{"compound": "otherwise H-saturated Si(110) surface", "system": "band of the Si-H stretch of SiH bonded to three Si (the higher in wavenumber of 2 such; 3 modes per cell) at the reacting site after the step GaCl3(g) → GaCl2* + Cl* (at two bonded surface atoms (bare Si and bare Si)), slab model with a cell area of 1.3 nm²", "method": "r²SCAN+rVV10", "remark": "the product may have lower forms", "intensity-weighted average harmonic wavenumber [1/cm]": 2179, "anharmonic frequency (Morse estimate) [1/cm]": 2101, "harmonic frequency with H replaced by D [1/cm]": 1567}
{"compound": "wurtzite GaN", "space_group": "P63mc", "system": "B on Ga's site next to interstitial N, charge +2, Cs symmetry, local vibrational mode: the 2nd highest of 11", "method": "HSE06 at r²SCAN's lattice", "ω_harm [1/cm]": 1141}
{"compound": "SiO₂(101) (α-cristobalite, 4.9 single silanols/nm²)", "system": "band of the antisymmetric C-H stretch of CH3 bonded to O (4 modes per cell) at the reacting site after the step O-Hf(OMe)3* + H2S → O-Hf(OMe)2(SH)* + MeOH (earlier: Hf(OMe)4 monomer binds at O-H and loses OMe as MeOH), slab model with a cell area of 1.6 nm²", "method": "rev-vdW-DF2", "remark": "such values missed their lab check in r2SCAN+rVV10; the product may have lower forms", "intensity-weighted average harmonic wavenumber [1/cm]": 2980}
{"compound": "α-Al2O3", "space_group": "R-3c", "system": "C on Al's site next to Y on Al's site, charge -1, C1 symmetry, local vibrational mode: the highest of 2 found about its light atoms", "method": "RPBE at r²SCAN's lattice", "remark": "its lab check passed, but had no case like this; the structure may be metastable in r2SCAN", "ω_harm [1/cm]": 987}
{"compound": "hafnia (HfO₂)", "space_group": "Pca2₁, #29", "system": "nitrogen-zirconium pair (N_O–Zr_Hf), charge +3, at a 3-fold site of O, C1 symmetry, local vibrational mode: the highest of 2, mainly a stretch of O-N", "method": "RPBE at r²SCAN's lattice", "remark": "its lab check passed, but had no case like this", "ω_harm [1/cm]": 912}
{"compound": "amorphous InGaZnO4 with 6.9 OH per nm²", "system": "band of the Ga-O stretch of O bonded to Ga and Si (mixed with the antisymmetric Si-Cl stretch of Cl bonded to Si; one mode per cell) at the reacting site before the step O-Si(SiCl3)Cl2* + H2O → O-Si(SiCl3)Cl(OH)* + HCl (earlier: Si2Cl6 binds at O-H and loses Cl as HCl; SiCl3 = trichlorosilyl), 1.2 nm² cell", "method": "rev-vdW-DF2", "remark": "such values missed their lab check in r2SCAN+rVV10; one small patch, and a learned potential made the glass", "harmonic vibrational wavenumber ν̃ [1/cm]": 559}
{"compound": "β-Si3N4(0001) with 6.0 NH2 and 6.0 NH per nm²", "system": "band of the antisymmetric Si-N stretch of NH bonded to two Si (mixed with the bend of NH bonded to two Si; 9 modes per cell), 1.5 nm² cell", "method": "r²SCAN+rVV10", "remark": "such values missed their lab check in r2SCAN+rVV10", "intensity-weighted average harmonic wavenumber [1/cm]": 953}
{"compound": "indium(III) phosphide (InP)", "system": "carbon-silicon pair (C_P–Si_In), charge 0, C3v symmetry, local vibrational mode: the 2nd highest of 6 found about its light atoms, 2-fold degenerate", "method": "r²SCAN", "remark": "further local modes may be missing", "ω_harm [1/cm]": 474, "ω_harm (64-site cell, 1 k-point) [1/cm]": 484, "ω_harm (¹²C → ¹³C at the defect's C) [1/cm]": 458, "harmonic wavenumber for ²⁸Si → ³⁰Si isotopic substitution at the Si atom of the defect [1/cm]": 473}